Ge2Si (space group P3m1, No. 156), +1.5% [11-20] uniaxial strain / DFT (PBE) / harmonic average of the effective mass of holes over crystal directions: 0.077 m_e
Al2InGaO6 (space group P-6m2) / DFT (PBE) (remark: doubtful) / harmonic average of the effective mass of holes over crystal directions: 1.855 m_e